With LDA, we obtain for tetragonal Al2VTi in P4/mmm (remark: doubtful: it includes the strain energy of another functional's geometry) an E_form of -0.3 eV/atom.
With HSE06, we obtain for the (010) monoclinic BiCaO2Cl surface in P21/m (thickness t = 10.2 Å) an average nearest-neighbour interatomic distance of 2.261 Å, a separation of the film's two opposite outermost atomic planes of 8.262 Å and a minimum interatomic distance of 2.041 Å.